Calculated properties

Compound, Case, Theory, Remark, BE(Hf 4f7/2) relative to E_vac of the surface prior to adsorption (single-line experimental calibration) [eV]
"aminated m-HfO₂(001) (3.8 μ-NH₂ nm⁻², 3.8 μ-OH nm⁻²)", "surface Hf atom (bonded to 5 O and N, and to F of the adsorbate; 1.3 Å below the adsorbate-free surface's top heavy atom) beside intact adsorbed SiF4, areal coverage of 0.95 per square nanometer", HSE06 ΔSCF on r2SCAN+rVV10 geometries, "its lab check passed, but had no case like this; the surface is metastable, as it has a lower form; its calibration, in a metal, may not carry over; less sure for a transition metal in a compound", 21.00